{"formula": "Sc2O2ClBr", "sg": "P4mm", "xc": "SOGGA", "energy of formation [eV/atom]": -2.9}
{"formula": "Al2SeSCl2", "sg": "P-1", "xc": "r2SCAN+D3(BJ)", "volume [Å³/atom]": 25}
{"formula": "FeNi7", "sg": "Fm-3m", "case": "on the lattice of FePd7", "xc": "DFT-PBEsol", "lowest optical phonon at the zone centre (negative if imaginary) [cm⁻¹]": 64.62}
{"formula": "NiAl4Pb", "sg": "P4/mmm", "xc": "DFT (LDA)", "lowest optical phonon at the zone centre (negative if imaginary) [cm⁻¹]": 82.31}